SrCa5Se6 (space group C2/m, monoclinic) by PET-OMat-S+D3(BJ) (machine-learned potential) => cell volume per atom 26.2 Å³ per atom
TeSe3O8 (space group Pm) by r2SCAN+D3(BJ) (remark: doubtful: the cell and its end members may not have kept one structure) => mixing energy relative to SeO2 and TeO2 in the Pmc21 structure -0.069 meV per atom
Y2Rh2Cu (space group Immm, orthorhombic) by DFT (PBEsol) => E_form -0.63 eV atom⁻¹
Na2CaGeCl6 (space group R3) by DFT (PBEsol) => frequency of the lowest Γ-point optical mode (negative values denote imaginary frequencies) 76.98 1/cm, average high-frequency dielectric constant 3.324, n∞ (orientational average) 1.823, double refraction (ne − no) 0.007
Ir2Ni (space group P-3m1, trigonal), +1% uniaxial deformation along [11-20] by r2SCAN+rVV10 => net spin moment 0.18 μB per atom
ordered Al0.75In0.25As (space group P-43m, cubic), at p = 3 GPa by r2SCAN meta-GGA => lattice parameter along the a axis 5.706 Å, theoretical density 4.430 g/cm³, average distance from each atom to its closest neighbor 2.455 Å, shortest center-to-vertex distance in the Al coordination polyhedron 2.437 Å, maximum first-shell bond length around aluminum 2.437 Å, ΔV/V0 -3.805 %
NaBi2TaO6 (space group R3, rhombohedral) by AM05 => E_form -1.99 eV atom⁻¹
Ge3C (space group R-3m) by PET-OMat-S (machine-learned potential) => E_form 0.52 eV atom⁻¹